DFT results

[hybrid DFT (HSE06)] zinc-blende hafnium carbide: computed band gap = 0.94 eV
[r2SCAN+rVV10] GeBiSbTe4 (R3m): computed band gap = 0.43 eV; vs experiment: GeBiSbTe4 (trigonal, R-3m): band gap = 0.2 eV
[r2SCAN+D3(BJ)] NbMoSe4 (Cm): computed band gap = 0.00 eV
[DFT-PBEsol] Al4FeMnMo6 (I4mm): computed band gap = 0.00 eV
[DFT-PBEsol] AlAs (aluminum arsenide), (110) thin film, about 14 Å thick, with Sb for the outermost As: computed band gap = 0.22 eV
[HSE06@PBE] HfSe2 (hafnium diselenide) (P21/c), (001) facet, 13.2 Å film: computed band gap = 1.81 eV; vs experiment: HfSe2 (P-3m1): band gap = 1.13 eV (n-type)
[LAK] NaC (sodium carbide) (I41/acd): computed band gap = 3.71 eV
[DFT (LDA)] K2NiAs2 (Cmcm), (100) surface, 6.4 Å film (remark: doubtful: the gap is so narrow that the bands may be crossed or inverted): computed band gap = 0.12 eV